First-principles data

1. α-cristobalite SiO2(101) with a single-silanol density of 4.9 nm⁻², band of the O-H stretch of OH bonded to Si (one mode per cell) at the reacting site after the step O-HfCl3* + tBuOH → O-HfCl2(OtBu)* + HCl (earlier: HfCl4 binds at O-H and loses Cl as HCl), supercell cross-section 1.6 nm²: r2SCAN+rVV10 (remark: such values missed their lab check in r2SCAN+rVV10; the product may have lower forms) harmonic wavenumber 3814 cm-1, anharmonic wavenumber (Morse estimate) 3626 cm-1, harmonic wavenumber with D in place of H 2778 cm-1